Simulation summary

Ni3Si2 (Cmcm, #63) by rev-vdW-DF2 → minimum Ni-Ni distance 2.498 Å, minimum Ni-Si distance 2.250 Å, minimum Si-Si distance 2.727 Å
gaseous IrClBr3⁻, triplet, anion of: tribromochloroiridium by ωB97M-V//ωB97X-D3(BJ) (remark: the singlet is spin-contaminated, so the true gap is probably about twice this) → electronic energy of the singlet state with respect to the triplet state 0.29 eV
amorphous InGaZnO4 of low density (5.24 g/cm³), O atom (bonded to 1 In, 1 Ga and 1 Zn; 3.31 Å from the defect) at interstitial H (charge -1; as H on metal; nearest metals Zn at 1.6 Å, Zn at 1.8 Å, Zn at 3.3 Å, Ga at 3.4 Å and Ga at 3.7 Å) by HSE06 on r2SCAN geometries (remark: such values missed their lab check; a learned potential made the glass; usually not the lowest form at this charge) → oxygen-17 quadrupolar coupling C_Q 4.96 MHz
pair of neutral Se and Lu atoms in vacuum, zero of energy at infinitely separated atoms, lowest electronic state obtained by scalar-relativistic LDA (remark: not checked against measurements) → potential energy of interaction with the atoms 0.35 Å apart 8328.9 eV, potential energy of interaction with the atoms 0.4 Å apart 5636.3 eV, potential energy of interaction with the atoms 0.45 Å apart 3953.8 eV, potential energy of interaction with the atoms 0.5 Å apart 2844.4 eV, potential energy of interaction with the atoms 0.6 Å apart 1510.9 eV, potential energy of interaction with the atoms 0.7 Å apart 830.0 eV
the reaction 5 MoF6(g) + 13 SiH3CH3(g) → Mo5Si3(s) + 10 SiF3CH3(g) + 39/2 H2(g) + 3 CH3(g) by ωB97M-V with measured sublimation enthalpies and rev-vdW-DF2's formation energy of the solid (remark: this method missed its lab check) → Δ_rH(298 K) -43.03 eV
the gas-phase dissociative electron attachment e⁻ + LiF → Li + F⁻ by r2SCAN-D4//ωB97X-D3(BJ) (remark: not checked against measurements) → 0 K thermochemical limit for the reaction 2.45 eV
gaseous IrCp(CO)2, 10 Pa in 100 Pa N2 by unimolecular rate theory on ωB97M(2)//PBE0-D3(BJ) (remark: the same calculation in ωB97M-V missed its lab check on main-group rates; the fastest channel needs a change of spin, so may be far slower; a ground state's spin is unsure) → log10 of the upper-bound overall first-order rate of one-step unimolecular decomposition in s⁻¹ at 100 °C -22.8, log10 of the upper-bound overall first-order rate of one-step unimolecular decomposition in s⁻¹ at 200 °C -14.0, log10 of the upper-bound overall first-order rate of one-step unimolecular decomposition in s⁻¹ at 300 °C -8.3, log10 of the upper-bound overall first-order rate of one-step unimolecular decomposition in s⁻¹ at 400 °C -4.4, T(k_tot,upper = 0.01 s⁻¹) for one-step unimolecular decomposition 480 °C
clean (0001) facet of Ru, bis(cyclopentadienyl)dimethylhafnium adsorbed, supercell area of 1.01 nm² by r2SCAN+rVV10 → shortest carbon–ruthenium distance, from the molecule to the surface 2.18 Å, (d_ads − d_gas)/d_gas for the molecule's most stretched C-C bond 5 %, net QTAIM (Bader) charge of the adsorbed species -0.21 e
Si27C18O45H54 model of organosilicate glass (SiCOH) with a methyl-to-silicon ratio of 2:3, one Ar atom, energetically preferred site in one glass model, centered 2.71 Å from the nearest atom of the unperturbed network, closest approach Ar–H at 2.83 Å, guest at rest by r2SCAN+rVV10 (remark: the glass is a bond-switching model) → highest harmonic frequency of the guest (host atoms fixed) 80 1/cm, rigid-host harmonic frequency ω of guest mode 2 (in descending order of frequency) 70 1/cm, 3rd largest harmonic wavenumber of the guest species with the host immobilized 40 1/cm
single C atom inserted into amorphous W2N, in one cell, at the highest saddle of the easiest endless path, with nearby atoms W 1.97, W 2.05, W 2.13, W 2.13, W 2.13 Å away by r2SCAN (remark: a learned potential made the glass; no mode is imaginary here, as the unstable one also moves the host) → C vib. freq. (lowest of 3, fixed host) 372 1/cm, second-highest of the three vibrational frequencies of C in the frozen host 636 1/cm, highest of the three C vibrational frequencies with host atoms fixed 870 1/cm
beta-Ga2O3, Ni_i defect by r2SCAN with HSE06 band edges (remark: a lower state may be missing; less sure for a partly filled d or f shell; an unsure finite-size correction; a charge may not be stable; the host's gap may be too narrow) → (3+/2+) charge transition level above the VBM 0.84 eV, (3+/2+) charge transition level below the CBM 3.35 eV
electron-impact ion-pair formation from gas-phase ReOF3 giving ReF3⁺ and O⁻ by PBE0-D3(BJ)//ωB97X-D3(BJ) (remark: not checked against measurements) → 0 K thermochemical limit for the reaction 13.59 eV
InP(100)-(2×2), ending in P dimers with one H each, etch step *In + *PH + HF(g) + NH3(g) → *In-F + *PH-H + NH3(g) (HF splitting its H-F bond over In and PH, with NH3 as the proton's relay), cell area 1.39 nm² by HSE06-D3(BJ)//r2SCAN+rVV10 (remark: not checked against measurements) → ΔE‡ relative to the adsorbed state 0.94 eV, ΔE_TS (relative to the separated reactants) -0.21 eV, barrier for the reverse step, starting from the adsorbed products 0.44 eV
Si(111), with one F on each top Si atom, etch step (*Si)3Si• + CCl4(g) → (*Si)3SiCl + CCl3(g) (the dangling bond taking Cl from CCl4), 1.15 nm² cell by HSE06-D3(BJ)//r2SCAN+rVV10 with a CCSD(T) cluster correction (remark: not checked against measurements) → reactant adsorption energy before reaction (negative means binding) -0.44 eV, E_rxn, isolated reactants to isolated products -1.23 eV, reaction energy with products still adsorbed, relative to the separated reactants -1.51 eV, product desorption energy 0.28 eV
isolated Ta atom on free-standing monolayer 1H-MoS2 containing a tilt grain boundary of misorientation angle 21.8° made of 5- and 7-membered rings with Mo-Mo homoelemental bonds, as-landed position, N_sheet = 120 with PBC by r2SCAN+rVV10 (remark: the cell has a second, opposite boundary) → highest occupied eigenvalue aligned to the electrostatic vacuum potential on the atom's side -5.37 eV, energy of the lowest unoccupied state referenced to the atom-side vacuum level -5.07 eV
ZnO in the NaCl (B1) structure with 4.17% scandium on the metal sites and compensating metal vacancies on 2.08% of them, zero pressure, one Zn45Sc2O48 SQS by r2SCAN (remark: the same calculation in r2SCAN+rVV10 missed its lab check) → total energy relative to the wurtzite structure 151.9 meV per formula unit